First-principles data

## scandium hafnium zirconium nitride ScHf2Zr3N6 in No. 12
DFT (PBEsol) results
mean atomic volume: 11.5 Å3/atom

## titanium vanadium oxide Ti2VO4 in No. 43
r2SCAN meta-GGA results
remark: doubtful
mean atomic volume: 10.2 Å3/atom